crystal  space group  method  result
Zr2Be2Al  #127  r²SCAN  unscreened plasma energy of free electrons 3.35 eV; lowest plasmon 16.62 eV; sunlight absorbed by an opaque piece 43 %; daylight through a 10 nm film 21 %; width of hyperbolic range 0.00 eV; mean interband ε2 from 800 to 2500 nm 31
CaMgAg  C2/m  r²SCAN  unscreened plasma energy of free electrons 5.18 eV; least unscreened plasma energy over polarisations 4.36 eV; lowest plasmon 8.79 eV; plasmonic quality −ε1/ε2 at 633 nm 1.7; sunlight absorbed by an opaque piece 20 %; daylight through a 10 nm film 43 %
AuCu3-type UTl3  -  r²SCAN  unscreened plasma energy of free electrons 4.72 eV; lowest plasmon 11.02 eV; plasmonic quality −ε1/ε2 at 633 nm 0.79; sunlight absorbed by an opaque piece 29 %; daylight through a 10 nm film 23 %; mean interband ε2 from 800 to 2500 nm 54
Sn4SbAs5  I4/mmm  r²SCAN  unscreened plasma energy of free electrons 8.34 eV; least unscreened plasma energy over polarisations 8.12 eV; lowest plasmon 16.20 eV; plasmonic quality −ε1/ε2 at 633 nm 0.67; sunlight absorbed by an opaque piece 22 %; daylight through a 10 nm film 10 %